[r2SCAN+rVV10] bis(N,N'-diisopropylacetamidinato)nickel adsorbed on bare Cu(111), undissociated, 0.67 molecules/nm²: net Bader charge on the adsorbate = -0.30 e, work function change on adsorption = -1.54 eV, magnitude of the adsorbate's Hirshfeld spin moment = 1.33 μB